Calculated properties

| Crystal | Symmetry | Case | Functional | Remark | Result |
|---|---|---|---|---|---|
| Nb₂SC MAX phase | - | (112̄0) face, 6.5 Å thick film | PBE | doubtful: it includes the strain energy of another functional's geometry | E_surf 1.94 J/m² |
| BaPbH₆ | #166 | (112̄0) face, 7.2 Å thick film | WC | doubtful: it includes the strain energy of another functional's geometry | E_surf 0.26 J/m² |
| ZrO₂ | - | slab model of the (001) surface, thickness: approx. 8 Å | r²SCAN | - | ionization potential (IP) 5.38 eV |
| LiNbO₃ | - | slab model of the (0001) surface, ~9 Å thick, outermost Li replaced by K | PW91 | - | CBM depth below vacuum 0.69 eV |
| Ga3Al2PSb4 | Imm2 | (100) surface, 6.4 Å film | PBEsol | - | E_surf 0.65 J/m² |
| Y₂TaNbO₈ | #1 | - | PBEsol | - | heat of formation -3.22 eV atom⁻¹ |
| AlB2-type ZrB₂ | - | neutral nitrogen in an interstitial position, supercell of 24 atoms | r²SCAN | - | largest displacement magnitude among host-lattice atoms 0.430 Å |
| Co2NiSi6 | P-3m1 | (10-10) surface, 6.5 Å film | PBEsol | - | mean NN distance 2.263 Å; slab thickness d between the centres of the outermost atoms 5.351 Å; shortest interatomic distance d_min 2.249 Å |
| NbCd₃ | - | slab model of the (111) surface, thickness: approx. 12 Å | PBEsol | - | unit cell dimension a 5.983 Å; mean NN distance 2.937 Å; height difference Δz between the highest and lowest atoms 9.966 Å |
| ordered PdTe₀.₅Se₁.₅ | #4 | - | PBE | - | mean density of states in a window of roughly ±0.4 eV centred on EF 0.563 states/eV per atom |
| HfTi3O8 | I-42m | - | PBE+U | - | atomic volume 10.6 Å^3/atom |
| ordered SnS₁.₂₅Se₀.₇₅ | #1 | substitutional antimony impurity at the selenium site (site 1 of 3), sublattice concentration 1/6 | MACE-MPA-0+D3(BJ) (machine-learned potential) | - | substitution energy E_sub 1.35 eV |
| SrCu₂Sb₂ | #129 | neutral copper antisite on the antimony site (5-fold site), supercell of 30 atoms | r2SCAN+D3(BJ) | - | mean density of states in a window of roughly ±0.4 eV centred on EF 0.226 states/eV per atom |
| ordered PbS₀.₅Se₀.₅ | #31 | (100) face, 4.3 Å thick film | PET-OMAD-S (machine-learned potential) | doubtful | E_surf 0.26 J/m² |
| zinc-blende GaBi | - | (110) face, 11.2 Å thick film | PET-OMat-S (machine-learned potential) | - | E_surf 0.31 J/m² |
| MgLaGa | #157 | neutral vacancy on the magnesium sublattice, supercell of 27 atoms | PBEsol | - | mean density of states in a window of roughly ±0.4 eV centred on EF 0.588 states/eV per atom |